Formula  Symmetry  Functional  Plasma frequency ωp [eV]  Root-mean-square Fermi velocity [×10⁵ m/s]  ρ·λ [×10⁻¹⁶ Ω m²]  Smallest intraband plasma frequency [eV]  Drude plasma energy (maximum over directions) [eV]  ρ × λ (best axis) [×10⁻¹⁶ Ω m²]
Pd5SnSi  No. 123  r2SCAN  3.48  7.02  29.9  3.38  3.69  26.0